SnSi7 [P3m1]
functional: DFT (PBEsol)
electronic density of states near the Fermi level (within about 0.2 eV): 0.102 states/eV per atom

Hf2ZrN2 [R-3m], +2.4% biaxial strain in the (10-10) plane, other dimensions held
functional: DFT (PBEsol)
electronic density of states near the Fermi level (within about 0.2 eV): 0.408 states/eV per atom